Task: estimate the HSE06 ΔSCF on r2SCAN+rVV10 geometries result for an O atom (in C10H10LaO3; bonded to 2 O) of the adsorbed product of the step O-La(C5H5)2* + O3 → O-La(C5H5)(C5H5O3)* (earlier: LaCp3 binds at O-H and loses Cp as CpH) on α-cristobalite SiO₂(101) slab with single (Q3) silanols at a coverage of 4.9 nm⁻² (areal coverage of 0.61 per square nanometer) (remark: its lab check passed, but had no case like this; the product may have lower forms; less sure, as electrons probably drifted into a level that the hole pulls down).
Answer: binding energy Eb of the oxygen 1s level with respect to the vacuum level of the surface without adsorbates (calibrated to one measured line) 539.68 eV and ΔBE(O 1s) vs. the substrate peak 1.73 eV

Q: What does PBEsol ΔSCF on r2SCAN+rVV10 geometries give for a surface O atom (bonded to 2 Hf, and to Ta of the adsorbate; 0.6 Å below the adsorbate-free surface's top heavy atom; one of 2 alike) beside the adsorbed product of the step O-H* + Ta(NtBu)(NEt2)3 → O-Ta(NtBu)(NEt2)2* + HNEt2 on hydroxylated monoclinic HfO2(001), with 7.6 bridging OH per nm² (coverage 0.95 per nm²) (remark: its lab check passed, but had no case like this; the product may have lower forms)?
A: The binding energy Eb of the oxygen 1s level with respect to the vacuum level of the surface without adsorbates (calibrated to one measured line) is 534.98 eV and the ΔBE(O 1s) vs. the substrate peak is -0.43 eV.

Q: What does PBEsol ΔSCF on r2SCAN+rVV10 geometries give for a surface O atom (bonded to 3 Ti, and to Si of the adsorbate; 0.2 Å above the adsorbate-free surface's top heavy atom) beside the adsorbed product of the step O-H* + Si2Cl6 → O-Si(SiCl3)Cl2* + HCl (SiCl3 = trichlorosilyl) on O-terminated TiN(111) (1 ML of O on the sites of the next N layer, with H on one third of the O atoms) (areal coverage of 1.08 per square nanometer) (remark: its lab check passed, but had no case like this; an idealized termination; the product may have lower forms)?
A: The O 1s BE (vs. EF, one-point calibration to experiment) is 532.20 eV.

Q: What does PBEsol ΔSCF on r2SCAN+rVV10 geometries give for an O atom (in C7H12HfNO; bonded to H and Hf, and to Ta of the surface) of the adsorbed product of the step O-Hf(C5H5)(NMe2)2* + H2O → O-Hf(C5H5)(NMe2)(OH)* + HNMe2 (earlier: HfCp(NMe2)3 binds at O-H and loses NMe2 as HNMe2) on OH-terminated amorphous Ta₂O₅ (4.7 OH nm⁻²) (areal coverage of 0.79 per square nanometer) (remark: its lab check passed, but had no case like this; one small patch, and a learned potential made the glass; the surface is metastable, as it has a lower form; the product may have lower forms)?
A: The binding energy Eb of the oxygen 1s level with respect to the vacuum level of the surface without adsorbates (calibrated to one measured line) is 536.77 eV and the ΔBE(O 1s) vs. the substrate peak is 1.43 eV.

Task: estimate the PBEsol ΔSCF on r2SCAN+rVV10 geometries result for a surface O atom (bonded to 2 Zn, and to Hf of the adsorbate; 1.7 Å below the adsorbate-free surface's top heavy atom) beside intact adsorbed HfCl4 on fluorinated wurtzite ZnO(101̄0) with 11.9 F per nm² (areal coverage of 0.75 per square nanometer) (remark: its lab check passed, but had no case like this; the surface is metastable, as it has a lower form; at best metastable, as a reacted form is lower; a bond of the surface opens).
Answer: binding energy Eb of the oxygen 1s level with respect to the vacuum level of the surface without adsorbates (calibrated to one measured line) 537.40 eV and ΔBE(O 1s) vs. the substrate peak 0.21 eV

Task: estimate the HSE06 ΔSCF on r2SCAN+rVV10 geometries result for an O atom (bonded to H and C, and to Al of the surface; accepting an H bond from O, donating an H bond to O) of intact adsorbed MeOH on hydroxylated α-Al₂O₃(11̄02) substrate with 4.1 × 10¹⁴ terminal and 4.1 × 10¹⁴ bridging OH groups per cm² (areal coverage of 0.82 per square nanometer).
Answer: binding energy Eb of the oxygen 1s level with respect to the vacuum level of the surface without adsorbates (calibrated to one measured line) 538.52 eV and ΔBE(O 1s) vs. the substrate peak 2.76 eV

Task: estimate the HSE06 ΔSCF on r2SCAN+rVV10 geometries result for an O atom (bonded to H and C, and to Zr of the surface; donating an H bond to O) of intact adsorbed CF3COOH on hydroxylated monoclinic ZrO2(-111), with 4.5 bridging OH per nm² (coverage 0.75 per nm²) (remark: its lab check passed, but had no case like this; at best metastable, as a reacted form is lower; a bond of the surface opens).
Answer: binding energy Eb of the oxygen 1s level with respect to the vacuum level of the surface without adsorbates (calibrated to one measured line) 537.34 eV and ΔBE(O 1s) vs. the substrate peak 2.71 eV

Task: estimate the r2SCAN ΔSCF on r2SCAN+rVV10 geometries result for a surface O atom (bonded to H and 2 Ti; 1.1 Å below the adsorbate-free surface's top heavy atom) beside intact adsorbed ClF3 on hydroxylated anatase TiO₂(001) at a terminal OH coverage of 4.7 nm⁻² (areal coverage of 0.78 per square nanometer) (remark: its lab check passed, but had no case like this; the real surface's full reconstruction is left out; partly dissociated, with a bond stretched by over 18%).
Answer: binding energy Eb of the oxygen 1s level with respect to the vacuum level of the surface without adsorbates (calibrated to one measured line) 537.28 eV, ΔBE(O 1s) vs. the substrate peak 1.63 eV, initial-state contribution to the substrate-referenced oxygen 1s binding-energy shift 0.49 eV and relaxation contribution to the O 1s chemical shift with respect to the substrate peak 1.14 eV

Q: What does r2SCAN ΔSCF give for an added O atom (bonded to 2 Hf at 1.95 to 2.03 Å and 1 Ti at 2.01 Å; 1.9 Å into the amorphous HfO2 from the electrode's outer plane) at interstitial O (1.9 Å into the amorphous HfO2 from the electrode's outer plane) in a stack of TiN(001)/a-HfO₂/TiN(001) stack (remark: atoms' shifts narrowly missed their lab check; one small model of the interface; the stack has a lower, rebuilt form; includes a wider rearrangement of the stack; atoms move off their sites; the oxide's binding energies are probably too high)?
A: The Fermi-level-referenced O 1s binding energy (calibrated with one measured line) is 530.83 eV.

Q: What does r2SCAN ΔSCF on r2SCAN+rVV10 geometries give for a surface O atom (bonded to 2 Cu, and to Si of the adsorbate; 0.1 Å above the adsorbate-free surface's top heavy atom) beside reacted Si2H6 (split into SiH3 (on Cu and O) and SiH3 (on Cu)) on bare Cu2O(111) (coverage 0.81 per nm²) (remark: its lab check passed, but had no case like this; another termination may be more stable; the surface is metastable, as it has a lower form; includes a rearrangement of the slab; other products may be lower)?
A: The binding energy Eb of the oxygen 1s level with respect to the vacuum level of the surface without adsorbates (calibrated to one measured line) is 536.28 eV, the ΔBE(O 1s) vs. the substrate peak is 0.54 eV, the initial-state contribution to the substrate-referenced oxygen 1s binding-energy shift is -0.25 eV and the relaxation contribution to the O 1s chemical shift with respect to the substrate peak is 0.79 eV.

Q: What does r2SCAN ΔSCF on r2SCAN+rVV10 geometries give for a surface O atom (bonded to Si, and to Zr of the adsorbate; accepting an H bond from N; level with the adsorbate-free surface's top heavy atom) beside intact adsorbed ZrCl4 on OH/NH-terminated β-Si₃N₄(0001) with 6.0 OH nm⁻² and 6.0 NH nm⁻² (areal coverage of 0.67 per square nanometer) (remark: its lab check passed, but had no case like this; the surface is metastable, as it has a lower form; a bond of the surface opens)?
A: The binding energy Eb of the oxygen 1s level with respect to the vacuum level of the surface without adsorbates (calibrated to one measured line) is 536.92 eV.

Task: estimate the HSE06 ΔSCF on r2SCAN+rVV10 geometries result for a surface O atom (bonded to 4 Mg, and to Si of the adsorbate; 0.6 Å above the adsorbate-free surface's top heavy atom) beside intact adsorbed SiHCl3 on bare MgO(100) (coverage 0.71 per nm²) (remark: its lab check passed, but had no case like this; a bond of the surface opens).
Answer: binding energy Eb of the oxygen 1s level with respect to the vacuum level of the surface without adsorbates (calibrated to one measured line) 535.82 eV and ΔBE(O 1s) vs. the substrate peak 2.13 eV

Task: estimate the r2SCAN ΔSCF on r2SCAN+rVV10 geometries result for an O atom (bonded to O, and to P of the surface) of intact adsorbed O2 on clean InP(110) slab (areal coverage of 0.68 per square nanometer) (remark: its lab check passed, but had no case like this; a bond of the surface opens; less sure, as electrons probably drifted into a level that the hole pulls down).
Answer: binding energy Eb of the oxygen 1s level with respect to the vacuum level of the surface without adsorbates (calibrated to one measured line) 536.99 eV

Task: estimate the RPBE ΔSCF on r2SCAN+rVV10 geometries result for an O atom (in C13H17HfO; bonded to C and Hf, and to Mo of the surface) of reacted Hf(MeCp)2Me(OMe) (split into C13H17HfO (on Mo and O) and CH3 (on Mo)) on Mo(110), with half a layer of O in threefold hollows (2×1) (coverage 0.55 per nm²) (remark: its lab check passed, but had no case like this; other products may be lower).
Answer: O 1s BE (vs. EF, one-point calibration to experiment) 531.53 eV

Q: What does PBEsol ΔSCF on r2SCAN geometries give for an added O atom (bonded to 1 Al at 1.82 Å and 3 W at 2.02 to 2.36 Å; 1.3 Å outside the electrode's outer plane) at interstitial O (1.3 Å outside the electrode's outer plane) in a stack of W(110)/a-Al₂O₃/W(110) (+6.2 O/nm²) (remark: atoms' shifts narrowly missed their lab check; one small model of the interface; the stack has a lower, rebuilt form; the oxide's binding energies are probably too high)?
A: The Fermi-level-referenced O 1s binding energy (calibrated with one measured line) is 531.52 eV.

Q: What does RPBE ΔSCF on r2SCAN+rVV10 geometries give for an O atom (bonded to 3 Pt of the surface) of reacted N2O (split into N2 (on Pt) and O (on Pt)) on adsorbate-free Pt (111) facet (areal coverage of 0.94 per square nanometer) (remark: other products may be lower)?
A: The O 1s BE (vs. EF, one-point calibration to experiment) is 530.08 eV.

Task: estimate the PBEsol ΔSCF on r2SCAN+rVV10 geometries result for a surface O atom (bonded to Ge, and to Zn of the adsorbate; level with the adsorbate-free surface's top heavy atom) beside the adsorbed product of the step O-H* + ZnEt2 → O-ZnEt* + C2H6 on Ge(100)-(2×1), with one OH and one H on each dimer, and every OH on the same side of the row (coverage 0.78 per nm²) (remark: its lab check passed, but had no case like this; the product may have lower forms).
Answer: binding energy Eb of the oxygen 1s level with respect to the vacuum level of the surface without adsorbates (calibrated to one measured line) 534.43 eV

Q: What does HSE06 ΔSCF on r2SCAN+rVV10 geometries give for a surface O atom (bonded to 3 In, and to C of the adsorbate; 0.1 Å above the adsorbate-free surface's top heavy atom) beside intact adsorbed acetic acid on bare bixbyite In2O3(111) (coverage 0.56 per nm²) (remark: at best metastable, as a reacted form is lower)?
A: The binding energy Eb of the oxygen 1s level with respect to the vacuum level of the surface without adsorbates (calibrated to one measured line) is 535.45 eV and the ΔBE(O 1s) vs. the substrate peak is 0.55 eV.

Q: What does PBEsol ΔSCF on r2SCAN+rVV10 geometries give for an O atom (bonded to O, and to 2 Ga of the surface) of intact adsorbed O2 on bare GaAs(110) (coverage 0.74 per nm²) (remark: its lab check passed, but had no case like this; a bond of the surface opens; less sure, as electrons probably drifted into a level that the hole pulls down)?
A: The binding energy Eb of the oxygen 1s level with respect to the vacuum level of the surface without adsorbates (calibrated to one measured line) is 536.66 eV.

Task: estimate the RPBE ΔSCF on r2SCAN+rVV10 geometries result for a surface O atom (bonded to Ir, and to Ti of the adsorbate; 0.8 Å above the adsorbate-free surface's top heavy atom) beside reacted TiI4 (split into I3Ti (on Ir and O) and I (on Ir)) on Ir(111) slab with a p(2×2) array of O adatoms in threefold fcc positions (¼ monolayer) (areal coverage of 0.98 per square nanometer) (remark: its lab check passed, but had no case like this; other products may be lower).
Answer: O 1s BE (vs. EF, one-point calibration to experiment) 529.61 eV

Q: What does HSE06 ΔSCF on r2SCAN+rVV10 geometries give for a surface O atom (bonded to H and 2 Y; donating an H bond to O; 0.1 Å above the adsorbate-free surface's top heavy atom) beside reacted acetylacetone (enol) (split into C5H7O2 (on Y) and H (on O)) on (111) facet of Y₂O₃ in the bixbyite structure, hydroxylated to 3.1 bridging OH per nm² (areal coverage of 0.52 per square nanometer) (remark: its lab check passed, but had no case like this; other products may be lower)?
A: The binding energy Eb of the oxygen 1s level with respect to the vacuum level of the surface without adsorbates (calibrated to one measured line) is 534.37 eV and the ΔBE(O 1s) vs. the substrate peak is 1.56 eV.

Q: What does HSE06 ΔSCF on r2SCAN+rVV10 geometries give for an O atom (bonded to C, and to Si of the surface; accepting an H bond from O) of intact adsorbed acetylacetone (enol) on bare Si(111), with adatoms and rest atoms (2×2) (coverage 0.65 per nm²) (remark: the real surface's full reconstruction is left out; at best metastable, as a reacted form is lower)?
A: The binding energy Eb of the oxygen 1s level with respect to the vacuum level of the surface without adsorbates (calibrated to one measured line) is 536.65 eV.

Task: estimate the PBEsol ΔSCF on r2SCAN+rVV10 geometries result for an O atom (in CO; bonded to C) of reacted CO2 (split into O (on Al) and CO (on Al)) on adsorbate-free Al (111) facet (areal coverage of 0.91 per square nanometer) (remark: its lab check passed, but had no case like this; other products may be lower).
Answer: O 1s BE (vs. EF, one-point calibration to experiment) 532.65 eV

Q: What does HSE06 ΔSCF on r2SCAN+rVV10 geometries give for a surface O atom (bonded to Al, and to Si of the adsorbate; 0.1 Å above the adsorbate-free surface's top heavy atom) beside intact adsorbed SiCl4 on AlN(0001), with OH on three in four of the top Al atoms and H2O on the rest (coverage 1.00 per nm²) (remark: its lab check passed, but had no case like this; the slab has an unscreened polarization field; the surface is metastable, as it has a lower form; partly dissociated, with a bond stretched by over 18%; the slab's own field lowers the top's lines by roughly 0.55 eV against the substrate's; a bond of the surface opens)?
A: The binding energy Eb of the oxygen 1s level with respect to the vacuum level of the surface without adsorbates (calibrated to one measured line) is 535.88 eV.